r²SCAN+rVV10 run on C6H6F4N4O8 (space group P21/c) finished: formation energy = -0.70 eV per atom
r²SCAN+rVV10 run on MgHg2Te3 (space group Cmc21) finished: average Bader charge of Mg = 1.60 e, average Bader charge of Hg = 0.19 e, average Bader charge of Te = -0.66 e
r²SCAN+rVV10 run on KGeH (space group P21/m) finished: convex hull distance ΔE_hull = 0.0 meV atom⁻¹, E_coh per atom = 2.69 eV per atom, calculated density = 2.81 g/cm3
r2SCAN meta-GGA run on Sc2CuZn (space group Fm-3m) finished: calculated band gap = 0.00 eV
r2SCAN meta-GGA run on LaPd2AsP (space group P4/nmm) finished: electronic density of states at the Fermi level N(EF) = 0.32 per eV per atom
HSE06 hybrid DFT run on triclinic UCs2I4Br2 (space group P-1) finished: magnitude of the largest U magnetic moment within atomic spheres = 1.94 Bohr magnetons
r2SCAN meta-GGA run on tetragonal Rh2CoHf3 (space group P4/mmm) finished: V/N = 16.8 Å^3/atom
HSE06 hybrid DFT run on triclinic C20H32O2Si4 (space group P-1) finished: calculated min. direct gap = 4.92 eV, calculated Eg (with SOC) = 4.89 eV
r2SCAN meta-GGA run on NaTl2PuF6 (space group C2/m) finished: formation energy = -2.96 eV per atom
r2SCAN meta-GGA run on ZrNiIr2 (space group P4/mmm), 193Ir Mössbauer spectrum finished: δ(Ir) relative to metallic Ir = 0.88 mm/s
HSE06 hybrid DFT run on Na2AgMnCl5 (space group Cmc21) finished: calculated band gap = 4.29 eV
r2SCAN meta-GGA run on Y8Pt3Se4S (space group R-3m) finished: shear modulus = 35.7 GPa, Young's modulus E = 92.7 GPa, Poisson's ratio = 0.30, calculated density = 7.04 g/cm3, incompressibility K = 76.2 GPa, universal elastic anisotropy index = 0.37
r2SCAN meta-GGA run on orthorhombic Ir3NiSi2 (space group Pmc21) finished: (ρλ)_max (worst transport axis) = 28.5 ×10⁻¹⁶ Ω m²
r²SCAN shifted to the HSE06 gap run on tetragonal IrAgF6 (space group I-4m2) finished: ordinary index no at 589 nm (E ⊥ c) = 1.83, refractive index n in the crystallographic c direction at λ = 589 nm = 1.87
r²SCAN shifted to the HSE06 gap+SOC run on triclinic NbI5 (space group P-1) finished: zero-frequency electronic refractive index = 3.08, clamped-ion dielectric permittivity ε(∞) = 9.49, refractive index at a wavelength of 589 nm = 2.66, double refraction at long wavelengths = 0.433, birefringence (λ = 589 nm) = 0.572, direct optical absorption onset E_onset at 1 μm⁻¹ = 1.14 eV
r²SCAN+U run on GdCrO4 (space group I4122) finished: principal EFG component Vzz at the Gd site = -3.39 ×10²¹ V/m², Gd-site field-gradient asymmetry parameter = 0.95, Gd NQCC (absolute value) = 104 MHz, Gd NQR frequency ν_NQR (highest line) = 59.5 MHz, principal EFG component Vzz at the Cr site = 10.4 ×10²¹ V/m², Cr-site field-gradient asymmetry parameter = 0.25